LDA run on ZrAu2Al (Fm-3m, cubic) finished: formation energy = -0.61 eV/atom